First-principles data

[r2SCAN+rVV10] freestanding (001)-oriented monoclinic ZrO2 (P21/c) thin film with a thickness of 8 cation layers, with 2 × (O replaced by 2 F) on each face per 27 Å² cell (remark: not checked against measurements): surface energy (mean of both faces, relative to the crystal and free HF and H2O at 0 K) = -0.97 J/m2, energy relative to the bulk monoclinic (P21/c) phase and free HF and H2O at 0 K = -203.4 meV per cation, energy change from the bare film (per O replaced by 2 F, taking up HF and giving off H2O, negative if favorable) = -2.349 eV, magnitude of the difference between its faces' vacuum levels = 0.00 eV, change in ionisation energy from the bare film (from the bulk band edge, mean of both faces) = 1.74 eV